Computed values

Task: estimate the r2SCAN + spin-orbit coupling result for monoclinic C8H3BrO4Zn (P2_1/c, No. 14).
Answer: E_g (r2SCAN+SOC) 3.47 eV

Task: estimate the r2SCAN+U result for InCrO4 (Cmcm).
Answer: B/G ratio 2.02, longitudinal acoustic velocity 5.31 km s⁻¹, transverse acoustic velocity 2.90 km s⁻¹, mean sound speed 3.23 km s⁻¹, Debye temperature θ_D 408 K and minimum lattice thermal conductivity 1.1 W m⁻¹ K⁻¹

Task: estimate the r2SCAN+rVV10 result for orthorhombic OsOF3 (Cmcm, No. 63).
Answer: total magnetic moment per atom 0.00 Bohr magnetons per atom

Q: What does r2SCAN + spin-orbit coupling give for Li2SrSnO4 (I-42m)?
A: The spin splitting ΔE_VB is 0.00 meV and the spin splitting of the conduction band is 0.00 meV.

Task: estimate the r2SCAN+U result for monoclinic Ac2TiVO6 (P2_1/c, No. 14).
Answer: m_e* 1.60 mₑ

Task: estimate the r2SCAN+rVV10 result for triclinic C24H34Cl2N4NiO4P2S4 (P-1, No. 2).
Answer: V_zz(Ni) -19.6 ×10²¹ V/m², EFG asymmetry (Ni) 0.16, size of the Ni NMR quadrupolar coupling C_Q 76.6 MHz, position of the highest-frequency peak in the nickel NQR spectrum 38.5 MHz, V_zz(P) -3.56 ×10²¹ V/m² and EFG asymmetry (P) 0.48

Task: estimate the DFT-r2SCAN result for Sc12Pt6Bi (Im-3).
Answer: electron population outside the atomic regions per formula unit 0.11

Q: What does r2SCAN+rVV10 give for monoclinic Cs2GeS4 (C2/m, No. 12)?
A: The occupied S 3p band center relative to the valence band maximum is -2.09 eV.

Task: estimate the r2SCAN+rVV10 result for C12H10Hg (P21/c).
Answer: calculated E_g (direct) 4.15 eV and calculated fundamental gap including spin–orbit effects 3.94 eV

Q: What does DFT-r2SCAN give for cubic MnCoIrAl (F-43m, No. 216)?
A: The logarithmic volume derivative of the magnetic moment is 0.75 and the K is 186 GPa.

Q: What does r2SCAN+rVV10 give for monoclinic K3Na2TlBr6 (C2/m, No. 12)?
A: The mean atoms-in-molecules (AIM) basin volume for K is 21.6 Å3, the mean atoms-in-molecules (AIM) basin volume for Na is 10.3 Å3, the mean atoms-in-molecules (AIM) basin volume for Tl is 31.7 Å3 and the mean atoms-in-molecules (AIM) basin volume for Br is 44.7 Å3.

Task: estimate the r2SCAN+rVV10 result for triclinic C10H5ClO3 (P-1, No. 2).
Answer: electron DOS effective mass 5.5 mₑ, effective density of states in the conduction band at room temperature 3.2e+20 per cm³, energy separation between the two lowest conduction bands 0.05 eV, effective mass of holes 8.1 mₑ, m_h* (DOS) 13 mₑ and effective density of states at the valence band edge at room temperature 1.2e+21 per cm³